Calculated properties

When the reaction O-H* + Si2Cl6 → O-Si(SiCl3)Cl2* + HCl (first ligand exchange; SiCl3 = trichlorosilyl) on dried amorphous SiO2, with strained, exposed Si and 1.4 free OH per nm² (1.45 nm² supercell) is calculated with HSE06-D3(BJ)//r2SCAN+rVV10 with a ωB97M-V cluster correction (remark: r2SCAN+rVV10 missed its lab check on barriers; may bind too strongly, as part of the slab is held; one patch of a glass that a learned potential made), the activation barrier (from the adsorbed state) is 0.97 eV.